Computed values

- SrPt3Sb2 (C2/m, No. 12): r²SCAN nearest neighbours (Pt–Sb) 2.62 Å, nearest neighbours (Sr–Pt) 3.33 Å, nearest neighbours (Sr–Sb) 3.39 Å
- ZrPt (Pm-3m): r²SCAN nearest neighbours (Zr–Pt) 2.89 Å
- CsCrP2O2Se5 (P1): r2SCAN+rVV10 nearest neighbours (P–O) 1.55 Å, nearest neighbours (Cr–O) 1.91 Å, nearest neighbours (P–Se) 2.18 Å, nearest neighbours (Cs–O) 3.05 Å
- Dy12C6I17 (C2/c, No. 15): r2SCAN+rVV10 nearest neighbours (C–C) 1.40 Å, nearest neighbours (Dy–C) 2.18 Å, nearest neighbours (Dy–I) 2.92 Å
- TlGa3I8 (C2/m): r2SCAN+rVV10 nearest neighbours (Ga–I) 2.54 Å, nearest neighbours (Tl–I) 3.54 Å
- Ti3NbV8 (R3m, No. 160): r²SCAN nearest neighbours (V–V) 2.47 Å, nearest neighbours (Ti–V) 2.92 Å, nearest neighbours (Nb–V) 2.93 Å
- Mn5Sb (Cmmm, No. 65): r²SCAN nearest neighbours (Mn–Mn) 2.67 Å, nearest neighbours (Mn–Sb) 2.84 Å
- Na4CuTeO6 (C2/c, No. 15): r2SCAN+U nearest neighbours (Te–O) 1.89 Å, nearest neighbours (Cu–O) 1.98 Å, nearest neighbours (Na–O) 2.22 Å
- La6Bi3SbSe2 (C2/m): r2SCAN+rVV10 nearest neighbours (La–Se) 3.15 Å, nearest neighbours (La–Sb) 3.20 Å, nearest neighbours (La–Bi) 3.24 Å
- TaAgAu (P4/nmm, No. 129): r²SCAN nearest neighbours (Ag–Ag) 2.86 Å, nearest neighbours (Au–Au) 2.86 Å, nearest neighbours (Ta–Ta) 2.86 Å
- ordered NaBr0.75Cl0.25 (Pm-3m, No. 221): r2SCAN+rVV10 nearest neighbours (Na–Br) 2.91 Å, nearest neighbours (Na–Cl) 2.91 Å
- RaPbZrTiO6 (P4mm, No. 99): r²SCAN nearest neighbours (Ti–O) 1.78 Å, nearest neighbours (Zr–O) 1.97 Å, nearest neighbours (Pb–O) 2.55 Å, nearest neighbours (Ra–O) 2.81 Å